Formula, Symmetry, Case, Functional, Remark, Result
reaction (MeCp)* → cyclo[C(CH2)CHCHCHCH]* + H* on Al-terminated D023-ZrAl3(110), -, -, harmonic transition-state theory on rev-vdW-DF2, this method missed its lab check on barriers, "200 °C forward rate constant, log10(k/s⁻¹) 0.4; 300 °C forward rate constant, log10(k/s⁻¹) 2.4; 400 °C forward rate constant, log10(k/s⁻¹) 3.9; lg(k_rev/s⁻¹) at 300 °C, site-normalised, unit coverages 4.4"
bilayer CaBr2 with CdI2-type layers stacked antiparallel in AbC AcB order, -, "sites lettered from the bottom, anions in capitals", rev-vdW-DF2 with spin-orbit coupling, not checked against measurements, "valence-band maximum (VBM) energy referenced to the upper vacuum level, at a fraction 0.12 of the path from Γ to K -7.477 eV; layer-resolved VBM weight (layer 1, numbered bottom to top) 46 %; layer-resolved VBM weight (layer 2, numbered bottom to top) 54 %; vacuum-aligned CBM at M (top-side vacuum reference) -2.908 eV; CBM weight on layer 1 from the bottom 71 %; CBM weight on layer 2 from the bottom 29 %"
Al0.25Ga0.75N capped with SiO2 on its polar surfaces, -, Al atom (bonded to 4 N at 1.87 to 1.89 Å; 1.9 Å from the defect's centre; 1.4 Å into the Al0.25Ga0.75N from the interface at the N face (000-1) of Al0.25Ga0.75N) at an N dangling bond (backed by two Al and one Ga) (charge 0; spin moment 1 μB; 1.0 Å into the Al0.25Ga0.75N from the interface at the N face (000-1) of Al0.25Ga0.75N) in a stack, HSE06, one small model of the interface, "aluminum partial atomic charge (IAO scheme, ground state) 1.10 e"
PbF2(111) in the β phase, -, "top Pb atom (originally bonded to 7 F) carrying 1 Me2amd (the surface has 1 F fewer; Me2amd = N,N'-dimethylacetamidinate), 1.35 nm² cell", r2SCAN+rVV10, -, "Bader charge of the Pb atom 1.55 e; Q_Bader(ligands, total) -0.69 e; outward displacement of the Pb atom -0.17 Å; minimum Pb-surface bond length 2.38 Å; CN of Pb to the surface (remaining bonds, excluding ligands) 6"
"aqueous conversion of [Cu(NH3)(H2O)5]³⁺ (octahedral, triplet) to [Cu(NH3)(H2O)5]³⁺ (octahedral, singlet)", -, -, LC-ωPBE-D3(BJ)/SMD//B3LYP-D4 with no outer waters, not checked against measurements, standard Gibbs energy change at 25 °C 47.7 kJ/mol
the reaction SiH3N(CH3)2* → N(CH3)2* + SiH3* on Si-terminated NbSi2(10-12) precovered with 13.7 Si per nm², -, 1.53 nm² cell, r2SCAN+rVV10//rev-vdW-DF2, the same calculation in rev-vdW-DF2 missed its lab check on clean surfaces' barriers; the layer has a lower arrangement that the search missed; the surface itself rearranges, transition-state energy relative to the gas-phase reactant -0.56 eV
an α-In2Se3-type monolayer of GaInSSe2 (Se-Ga-S-In-Se from the bottom), -, "the polar form is the one with its fourfold metal below, uniform polarization reversal at fixed lattice", r2SCAN, "not checked against measurements; just the reversed form's energy, as that has little or no well", barrier for switching out of the polar form 606.25 meV per 5-atom cell; reverse switching barrier (reversed → polar) 0.00 meV per 5-atom cell
an N dangling bond (backed by three Ga) with added H near the interface of Si3N4 on the polar faces of GaN, -, "1.0 Å into the GaN from interface 2, the N face, (000-1), of GaN against Si3N4", HSE06, one site in one model; shallow levels aren't counted; a lower structure may be missing; a form with H as a separate proton is probably lower, "q (E_VBM ≤ EF ≤ E_CBM, GaN) 0.00 e"
a-In-Zn-O (cation ratio In:Zn = 2:1), -, "H atom (of a hydroxyl; nearest O at 1.023 and 1.52 Å; its O has Zn at 2.12 Å (which has 4 O), In at 2.13 Å (5 O), In at 2.25 Å (6 O)) at interstitial H (charge +1; as a hydroxyl; nearest metals In at 2.6 Å, In at 2.7 Å, In at 2.7 Å, Zn at 2.8 Å and In at 2.9 Å)", HSE06 on r2SCAN geometries, "such values missed their lab check, which had only other elements; a learned potential made the glass; includes a lasting rearrangement of the glass", ²H C_Q 0.143 MHz; ηQ 0.02
amorphous In-Ga-Zn oxide (In:Ga:Zn = 1:1:4), -, "Ga atom (bonded to 5 O; 3.82 Å from the defect) at an O vacancy with one H 3.4 Å away (charge -1; as H on metal; the missing O was bonded to 1 Ga and 2 Zn; the metals nearest to the vacant site are Zn at 1.6 Å, Zn at 1.7 Å, Zn at 2.1 Å, Zn at 2.2 Å and Zn at 3.3 Å)", r2SCAN, "not checked against measurements; a learned potential made the glass; it may ionize in a larger cell; metals trap two of the electrons, and in HSE06 such forms are almost never as stable as charge +1; includes a lasting rearrangement of the glass; without the cell's charged background, about 0.2 eV higher per unit of positive charge; with the core hole its sign may differ", "initial-state Ga 1s core-level binding energy shift relative to the Ga average in the defect-free film -0.14 eV; Ga 1s binding energy shift in the initial-state approximation, relative to the same atom without the defect 0.19 eV"
zinc-blende SiGe, -, "(B_Ge + P_Ge) complex, an ordered alloy, charge 0, Cs symmetry, local vibrational mode: the 9th highest of 10, in a phonon gap", r2SCAN, -, kinetic energy fraction of the mode localised on the largest contributor of the 3 Si neighbours at 2.10 Å from the defect B 0.18; fraction of the mode's kinetic energy on a Si atom 2.12 Å from the defect's B atom 0.15; fractional contribution of the defect's boron atom to the kinetic energy of the mode 0.13; 2nd largest fractional contribution to the mode kinetic energy among the 3 Si neighbours 2.10 Å away from the B of the defect 0.13; mode KE fraction on one Si at 2.10 Å from defect B (3rd highest of 3 values) 0.06
"hydroxylated TiO2 (anatase) (001), 4.7 terminal OH/nm^2", -, "reaction O-H* + SiH(NMe2)3 → O-SiH(NMe2)2* + HNMe2 (first ligand exchange), 1.28 nm² cell", HSE06-D3(BJ)//r2SCAN+rVV10, r2SCAN+rVV10 missed its lab check on barriers; a barrierless path may exist; a higher saddle may lie on the way; a lower path may exist; the saddle covers only a later part of the step; the saddle covers only part of the step, reverse activation energy from the adsorbed products 0.49 eV
a-In-Ga-O (cation ratio In:Ga = 1:5), -, "O atom (bonded to 3 Ga; 2.92 Å from the defect) at an O vacancy (charge 0; the missing O was bonded to 3 Ga; nearest metals Ga at 1.5 Å, Ga at 1.8 Å, Ga at 2.4 Å, Ga at 2.9 Å and In at 3.6 Å)", HSE06 on r2SCAN geometries, such values missed their lab check; a learned potential made the glass, ¹⁷O quadrupole coupling C_Q (eQV_zz/h) 5.29 MHz
B1 PbS, -, K_Pb defect, DD-RSH-CAM, this method missed its lab check, highest stable defect charge state 0.00 e; lowest value of q among the stable charge states -1 e
Mo on W's site in free-standing monolayer WSSe (Janus 2H), -, -, dielectric-dependent range-separated hybrid r2SCAN, a charge is only barely stable; such values missed their lab check, acceptor ionization energy (-/0) 2.75 eV; (-/0) acceptor level below the conduction band 0.01 eV; (0/-1) charge transition level relative to the vacuum level -3.36 eV
"In-Ga-Zn oxide (amorphous, 2:1:3 metal atomic ratio)", -, "Zn atom (bonded to 4 O; 3.63 Å from the defect) at an O vacancy holding two H (charge +2; as one H on metal and a hydroxyl; the missing O was bonded to 4 In; nearest metals In at 2.2 Å, In at 2.2 Å, In at 2.5 Å, Zn at 3.0 Å and In at 3.1 Å)", HSE06 on r2SCAN geometries, such values missed their lab check; a learned potential made the glass; includes a lasting rearrangement of the glass, electric quadrupole interaction constant C_Q(⁶⁷Zn) 16.3 MHz
Ru, No. 194, "Al-P pair (Al on Ru's site and P on Ru's site), 96-site supercell, 5.00 Å apart, on lattice sites 5.06 Å apart, sharing 1 host neighbour", RPBE on rescaled r2SCAN geometries, "the same calculation in r2SCAN missed its lab check on indium's pairs in Cu and Ag; the interaction reaches far, so further shells and periodic images may matter", pair binding energy (positive when binding is favorable) 0.088 eV
reaction [Ce(C2H4NO2)2(H2O)5]⁺ + C2H4NO2⁻ ⇌ [Ce(C2H4NO2)3(H2O)3] + 2 H2O in aqueous solution, -, "ligand, in any protonation state: glycinate", LC-ωPBE-D3(BJ)/SMD//B3LYP-D4 with no outer waters, the same calculation in ωB97M-V/SMD missed its lab check; the method's mean absolute error on like measurements is 10.4 log units, log stability constant (log₁₀ K) at 25 °C 8.2
second transition state in the aqueous cleavage of the Si-O bond of Si(OH)3-OSi(CH3)3 (a cluster model of a silylated oxide or low-k film) by HF2⁻, -, "3 further explicit waters, etchant at 1 mol/L, associative path; at this point: Si-O breaks", B3LYP-D4/C-PCM, -, Si–O(leaving group) distance 2.228 Å; magnitude of the unstable-mode frequency 116 1/cm
the reaction Ni(tmeda)Cl* + AlH(CH3)2Cl* → NiH(tmeda)Cl* + Al(CH3)2Cl* on Al-terminated Ni2Al3(10-11), -, tmeda: tetramethylethylenediamine, optB88-vdW//rev-vdW-DF2, this method puts whole depositions too far uphill, reaction energy for separately adsorbed reactants and products 0.05 eV
Pd2Si, No. 189, diffusion of interstitial C, PBEsol on rescaled r2SCAN geometries, "not checked against measurements; one hop wasn't confirmed by a DFT saddle, so a barrier may be higher", migration barrier for 3D diffusion without ZPE correction 1.40 eV; energy barrier to diffusion in 3D with zero-point vibrational energy from r2SCAN 1.40 eV
F-43m 3C-SiC with Be impurities filling 3.12% of the C sites (N_Be = 1.5×10²¹ cm⁻³), -, "periodic array of neutral dopants, at the undoped r2SCAN lattice, site symmetry -42m, no spin-orbit coupling", r2SCAN, "not checked against measurements; another form is close in energy, and other methods may prefer it; the valence band edge is ill-defined", "calculated centroid of the second-lowest minority-spin impurity band in the band gap, measured from the valence band maximum 1.55 eV; calculated bottom of the second-lowest minority-spin impurity band in the gap above the valence band edge 1.25 eV; calculated maximum energy of the second-lowest minority-spin in-gap impurity band above the VBM 1.81 eV; occupation of the second minority-spin in-gap impurity band counted up from the lowest 0.0 %; Be share of the second-lowest minority-spin impurity band in the gap 25 %; 2nd-lowest minority-spin in-gap IB weight on Be's neighbors 33 %"
amorphous In-Ga-Zn oxide (In:Ga:Zn = 1:2:1), -, "Ga atom (bonded to 4 O; 2.60 Å from the defect) at an O vacancy with one H 3.3 Å away (charge -1; as H on metal; the missing O was bonded to 2 Ga and 1 Zn; the metals nearest to the vacant site are In at 1.5 Å, Ga at 1.8 Å, Zn at 2.1 Å, In at 3.2 Å and Ga at 3.3 Å)", HSE06 on r2SCAN geometries, "such values missed their lab check; a learned potential made the glass; metals trap two of the electrons, and in HSE06 such forms are almost never as stable as charge +1; the sign means little, as η is near 1", nuclear quadrupole coupling constant C_Q of ⁷¹Ga 12.9 MHz
"hydrogenated amorphous silicon, with 10% H (modelled as H12Si108)", -, "reaction Si-Si + CH3OH → Si-OCH3 + H-Si of one molecule with one Si-Si bond, at one 2.38 Å bond picked as typical, with the attacked Si bonded to 4 Si, and the leaving Si to 4 Si at angles of 96°, 110° and 131° to the bond", rev-vdW-DF2 on r2SCAN+rVV10 geometries, "barely checked against measurements; a learned potential made the glass; other bonds change too; some cells of the glass have a lower form; probably about 0.2 eV too low, to judge by coupled cluster on molecules; the highest of 2 saddles", ETS (vs. free gas + empty glass) 2.62 eV